Calculated properties

| Crystal | Space group | Functional | Result |
|---|---|---|---|
| La3PdPt2Sn3 | P-62m | r2SCAN meta-GGA | imaginary part of the interband dielectric function at 0.5 eV 34; imaginary part of the interband dielectric function at 0.75 eV 33; imaginary part of the interband dielectric function at 1 eV 31; imaginary part of the interband dielectric function at 1.25 eV 26; imaginary part of the interband dielectric function at 1.5 eV 32; imaginary part of the interband dielectric function at 2 eV 19 |
| Ca4YPt5 | P4/mmm | r2SCAN meta-GGA | imaginary part of the interband dielectric function at 3 eV 5.1; imaginary part of the interband dielectric function at 5 eV 5.0 |
| LaCu2GaSi | P4/nmm | r2SCAN meta-GGA | imaginary part of the interband dielectric function at 3 eV 13; imaginary part of the interband dielectric function at 5 eV 8.5 |
| Fe2IrPd | P4/mmm | r2SCAN meta-GGA | imaginary part of the interband dielectric function at 3 eV 20; imaginary part of the interband dielectric function at 5 eV 6.6 |
| Ca2Au3In | Imm2 | r2SCAN meta-GGA | imaginary part of the interband dielectric function at 0.5 eV 68; imaginary part of the interband dielectric function at 0.75 eV 62; imaginary part of the interband dielectric function at 1 eV 26; imaginary part of the interband dielectric function at 1.25 eV 16; imaginary part of the interband dielectric function at 1.5 eV 10; imaginary part of the interband dielectric function at 2 eV 8.2 |
| NiRhP | P4/nmm | r2SCAN meta-GGA | imaginary part of the interband dielectric function at 3 eV 17; imaginary part of the interband dielectric function at 5 eV 11 |
| SrCo2Al9 | P6/mmm | r2SCAN meta-GGA | imaginary part of the interband dielectric function at 0.5 eV 4.5; imaginary part of the interband dielectric function at 0.75 eV 7.2; imaginary part of the interband dielectric function at 1 eV 18; imaginary part of the interband dielectric function at 1.25 eV 23; imaginary part of the interband dielectric function at 1.5 eV 24; imaginary part of the interband dielectric function at 2 eV 34 |
| AuIn2Se | Cmc21 | r2SCAN+rVV10 | imaginary part of the interband dielectric function at 0.5 eV 4.7; imaginary part of the interband dielectric function at 0.75 eV 5.9; imaginary part of the interband dielectric function at 1 eV 11; imaginary part of the interband dielectric function at 1.25 eV 18; imaginary part of the interband dielectric function at 1.5 eV 22; imaginary part of the interband dielectric function at 2 eV 18 |
| Sc2NiIr | P4/mmm | r2SCAN meta-GGA | imaginary part of the interband dielectric function at 0.5 eV 56; imaginary part of the interband dielectric function at 0.75 eV 34; imaginary part of the interband dielectric function at 1 eV 25; imaginary part of the interband dielectric function at 1.25 eV 19; imaginary part of the interband dielectric function at 1.5 eV 15; imaginary part of the interband dielectric function at 2 eV 8.1 |
| DyCuGe | P63mc | r2SCAN meta-GGA | imaginary part of the interband dielectric function at 0.5 eV 12; imaginary part of the interband dielectric function at 0.75 eV 11; imaginary part of the interband dielectric function at 1 eV 11; imaginary part of the interband dielectric function at 1.25 eV 18; imaginary part of the interband dielectric function at 1.5 eV 44; imaginary part of the interband dielectric function at 2 eV 31 |
| La4IrZn | F-43m | r2SCAN meta-GGA | imaginary part of the interband dielectric function at 3 eV 9.7; imaginary part of the interband dielectric function at 5 eV 6.4 |
| YPd2Zn10 | Fmmm | r2SCAN meta-GGA | imaginary part of the interband dielectric function at 0.5 eV 141; imaginary part of the interband dielectric function at 0.75 eV 84; imaginary part of the interband dielectric function at 1 eV 44; imaginary part of the interband dielectric function at 1.25 eV 27; imaginary part of the interband dielectric function at 1.5 eV 19; imaginary part of the interband dielectric function at 2 eV 12 |
| Mg8Ir2In | Cm | r2SCAN meta-GGA | imaginary part of the interband dielectric function at 3 eV 11; imaginary part of the interband dielectric function at 5 eV 4.8 |
| La4GeAsI2 | P2/m | r2SCAN+rVV10 | imaginary part of the interband dielectric function at 3 eV 8.3; imaginary part of the interband dielectric function at 5 eV 6.1 |
| Ta3Fe2Ru | P4/mmm | r2SCAN meta-GGA | imaginary part of the interband dielectric function at 3 eV 21; imaginary part of the interband dielectric function at 5 eV 15 |
| Ba2Rh3Sn | R-3m | r2SCAN meta-GGA | imaginary part of the interband dielectric function at 3 eV 11; imaginary part of the interband dielectric function at 5 eV 6.3 |
| La2MgPt3Ga4 | P-4m2 | r2SCAN meta-GGA | imaginary part of the interband dielectric function at 0.5 eV 93; imaginary part of the interband dielectric function at 0.75 eV 49; imaginary part of the interband dielectric function at 1 eV 30; imaginary part of the interband dielectric function at 1.25 eV 23; imaginary part of the interband dielectric function at 1.5 eV 22; imaginary part of the interband dielectric function at 2 eV 13 |
| NbFe4Al3 | P4/mmm | r2SCAN meta-GGA | imaginary part of the interband dielectric function at 3 eV 19; imaginary part of the interband dielectric function at 5 eV 10 |
| A15 Mo3Pt | Pm-3n | r2SCAN meta-GGA | imaginary part of the interband dielectric function at 3 eV 24; imaginary part of the interband dielectric function at 5 eV 14 |
| V4CoRu5 | P4/mmm | r2SCAN meta-GGA | imaginary part of the interband dielectric function at 0.5 eV 103; imaginary part of the interband dielectric function at 0.75 eV 78; imaginary part of the interband dielectric function at 1 eV 41; imaginary part of the interband dielectric function at 1.25 eV 29; imaginary part of the interband dielectric function at 1.5 eV 32; imaginary part of the interband dielectric function at 2 eV 39 |
| NbCo2Ir | P4/mmm | r2SCAN meta-GGA | imaginary part of the interband dielectric function at 3 eV 29; imaginary part of the interband dielectric function at 5 eV 9.2 |
| YPt3Sn | I4mm | r2SCAN meta-GGA | imaginary part of the interband dielectric function at 0.5 eV 55; imaginary part of the interband dielectric function at 0.75 eV 32; imaginary part of the interband dielectric function at 1 eV 22; imaginary part of the interband dielectric function at 1.25 eV 26; imaginary part of the interband dielectric function at 1.5 eV 28; imaginary part of the interband dielectric function at 2 eV 22 |
| KRh2Se4 | P2/m | r2SCAN+rVV10 | imaginary part of the interband dielectric function at 3 eV 9.3; imaginary part of the interband dielectric function at 5 eV 6.1 |
| full-Heusler Cu2MnIn | - | r2SCAN meta-GGA | imaginary part of the interband dielectric function at 3 eV 11; imaginary part of the interband dielectric function at 5 eV 8.4 |